At the PBEsol level, Cs3KTa3BiO12 in R-3m (remark: doubtful: the cell and its end members may not have kept one structure) shows an energy of mixing from K4Ta3BiO12 and Cs4Ta3BiO12 in the Im-3m structure of 4.944 meV/atom.